Calculated properties

At the rev-vdW-DF2 level, the gas-to-solid reaction forming one CoSi2(s) from Co(CO)4(g) and 2 SiH3CH3(g), with 4 CO(g), 2 H2(g) and 2 CH4(g) as by-products (remark: this method missed its lab check, putting depositions too far uphill) shows a reaction energy without zero-point or thermal corrections of 0.08 eV, a ΔrG at 200 °C, pi = 1 bar for every gas of -2.82 eV, a ΔrG at 300 °C, pi = 1 bar for every gas of -3.39 eV and a ΔrG at 400 °C, pi = 1 bar for every gas of -3.95 eV.
At the PBEsol ΔSCF on r²SCAN+rVV10 geometries level, a C atom (bonded to 3 H and N; one of 4 alike) of intact adsorbed Mo(NtBu)2(NMe2)2 on a-SiO2 (4.1 F/nm²) (θ = 0.69 nm⁻²) (remark: not checked against measurements; one small patch, and a learned potential made the glass; the surface is metastable, as it has a lower form) shows a C 1s core-level BE shift referenced to C bonded to 3 H and N in the isolated Mo(NtBu)2(NMe2)2 precursor of 0.47 eV.